Within r2SCAN+rVV10, (3-aminopropyl)triethoxysilane adsorbed on TiN(111), with a full layer of O in the places of the next N (associative (non-dissociative) adsorption at 0.68 nm⁻²) (remark: an idealized termination; a bond of the surface opens) is found to have a shortest bond from adsorbate N to surface Ti of 2.08 Å, a largest change in C-N bond length on adsorption of 0.041 Å, a largest change in N-H bond length on adsorption of 0.030 Å and a largest change in Si-O bond length on adsorption of -0.020 Å.

HfCp(NMe2)3 adsorbed on bare rutile TiO2(110) (associative (non-dissociative) adsorption at 0.87 nm⁻²) was studied in r2SCAN+rVV10 (remark: at best metastable, as a reacted form is lower in r2SCAN+rVV10), where its shortest bond from adsorbate N to surface Ti equals 2.20 Å, its largest change in Hf-N bond length on adsorption equals 0.223 Å, its largest change in Hf-C bond length on adsorption equals -0.064 Å and its largest change in C-N bond length on adsorption equals 0.030 Å.